Calculated properties

At the level of a mean-field microkinetic model on RPBE//rev-vdW-DF2 (worse than guessing on published processes), thermal ALD of Ir on Ir(211) from Ir(C2H4)2(acac), then N2H4 (doses: 10 Pa for 2 s then 100 Pa for 10 s, with 5 s purges, acac: acetylacetonate) (remark: this model missed its lab check; every site acts as a step edge in the model; the model has no sink for the precursor's carbon, so any that stays limits growth; no sign that the precursor is stable) shows a maximum ALD window temperature in a 50–400 °C scan of 400 °C.
According to a mean-field microkinetic model on r²SCAN+rVV10//rev-vdW-DF2 (worse than guessing on published processes), Ru thermal ALD on Ru(101̄1) with Ru(TMM)(CO)₃ as the precursor and O₃ as the co-reactant (doses: 10 Pa for 2 s then 100 Pa for 10 s, with 5 s purges, tmm: trimethylenemethane) (remark: this model missed its lab check; the model has no sink for the precursor's carbon, so any that stays limits growth; no sign that the precursor is stable; saturation is unsure, as dense layers rebuild the surface) has a maximum ALD window temperature in a 50–400 °C scan of 400 °C.
At the level of a mean-field microkinetic model on optB88-vdW//rev-vdW-DF2 (worse than guessing on published processes), the Ni(acac)2/N₂O thermal ALD process for Ni on Ni(111) (doses: 10 Pa for 2 s then 100 Pa for 10 s, with 5 s purges, acac: acetylacetonate) (remark: this model missed its lab check; the model has no sink for the precursor's carbon, so any that stays limits growth; no sign that the precursor is stable) shows a maximum ALD window temperature in a 50–400 °C scan of 400 °C.
At the level of a mean-field microkinetic model on rev-vdW-DF2 (worse than guessing on published processes), three-step thermal ALD of Pt on the Pt(111) surface with sequential Pt(CH₂CHCH₂)₂, O₃ and H₂ exposures (doses: 10 Pa for 2 s then 100 Pa for 10 s then 100 Pa for 10 s, with 5 s purges) (remark: this model missed its lab check; the precursor already loosens a ligand as it lands; the model has no sink for the precursor's carbon, so any that stays limits growth; no sign that the precursor is stable; the precursor may go on decomposing, so the real window may end far lower; the film may be impure; near this end, growth that counts as self-limited may still rise with the dose) shows a maximum ALD window temperature in a 50–400 °C scan of 325 °C.
According to a mean-field microkinetic model on rev-vdW-DF2 (worse than guessing on published processes), thermal ALD of W on W(110) from W(C6H6)2, then O2, then H2 (doses: 10 Pa for 2 s then 100 Pa for 10 s then 100 Pa for 10 s, with 5 s purges) (remark: this model missed its lab check; the model has no sink for the precursor's carbon, so any that stays limits growth; no sign that the precursor is stable; saturation is unsure, as dense layers rebuild the surface; rests on which adsorbates are assumed to crowd each other; the precursor may go on decomposing, so the real window may end far lower; the film may be impure) has a maximum ALD window temperature in a 50–400 °C scan of 400 °C.